Q: What does DFT-PBE give for a sheet of VSnS4 (uniaxial strain εyy = -1%, y in-plane and ⊥ shortest lattice vector)?
A: The calculated band gap is 0.00 eV.

Q: What does DFT (r2SCAN) give for Al2NP (P3m1) (remark: without LO-TO splitting)?
A: The maximum zone-center phonon frequency (no LO-TO splitting) is 661 cm-1.

Q: What does DFT (r2SCAN) give for rhombohedral B2NP (R3m) (remark: without LO-TO splitting)?
A: The maximum zone-center phonon frequency (no LO-TO splitting) is 988 cm-1.

Task: estimate the WC result for hexagonal Gd2O3 (P-3m1).
Answer: calculated band gap 2.86 eV
When Gd2O3 (cubic, Ia-3) is measured, the band gap is 5.4 eV.